DFT results

With PBE0, we obtain for BiLiO$_6$TiZr in Cm a calculated VBM–CBM gap of 5.14 eV.